Computed values

| formula | space group | functional | optical reflectivity R at 450 nm [%] | optical reflectivity R at 550 nm [%] | optical reflectivity R at 633 nm [%] | optical reflectivity R at 650 nm [%] |
|---|---|---|---|---|---|---|
| LaFe₂Ge₂ | I4/mmm | DFT-r2SCAN | 42 | 47 | 45 | 46 |
| Li₈HgAl₂ | R-3m | DFT-r2SCAN | 25 | 75 | 83 | 84 |